Simulation summary

We ran DFT-PBE on MgLa₂WO₆ in R-3 and found that its V/N is 12.7 Å³ per atom.
We ran PET-OMat-S (machine-learned potential) on PtPd₂Ni in Pmm2 (remark: without LO-TO splitting) and found that its highest phonon wavenumber at q = 0 (without LO–TO splitting) is 215 cm-1.
When MgS2 in P63/mmc is calculated with WC, the computed band-gap energy is 0.87 eV.
When PbGeSi₂O₈ in C2 is calculated with DFT-r2SCAN, the D_calc is 4.296 g cm⁻³, the ⟨dNN⟩ is 1.672 Å, the unit cell dimension a is 6.976 Å, the lattice parameter b is 6.987 Å, the c-axis length is 7.359 Å and the conventional-cell β is 90.23 deg.
When BAsO₄ (boron arsenate) in I-4 (fixed BPO₄ cell) is calculated with GW (G0W0 from PBE), the computed band-gap energy is 7.17 eV.
We ran TPSS on In₂AlAsSb₂ in F222 and found that its computed band-gap energy is 0.00 eV.
When γ-germanium nitride in Fd-3m is calculated with DFT-PBE, the heat of formation is 0.10 eV/atom. Experimentally, Ge3N4 (phase not stated) has a formation enthalpy of -0.0973 eV/atom (298 K).
When ordered KTa₀.₅Nb₀.₅O₃ in Fm-3m is calculated with HSE06@PBE, the computed band-gap energy is 3.67 eV. In experiments on KTa0.5Nb0.5O3 (alloy), the band gap is 3.6 eV.
When GeSi₂ in I-4m2 ((001) biaxial strain, ε = +1%) is calculated with MACE-MPA-0 (machine-learned potential), the lowest optical-branch frequency at the BZ center (negative for an imaginary mode) is 105.2 cm-1.
We ran DFT-PBEsol on Hf₂TiC₃ in P2/m ((001) biaxial strain, ε = -1.2%) and found that its electronic density of states near the Fermi level (within about 0.4 eV) is 0.149 states/eV per atom and its average in-plane stress (σxx + σyy)/2 (tensile > 0) is -6.753 GPa.
When ordered TiS₀.₇₅Se₀.₂₅Te in P3m1 is calculated with rev-vdW-DF2, the electronic density of states near the Fermi level (within about 0.4 eV) is 0.442 states/eV per atom.
When CoPdGe₂ in P2₁ is calculated with DFT-PBEsol, the mean bond length between the Co site and its 13 nearest neighbours is 2.734 Å.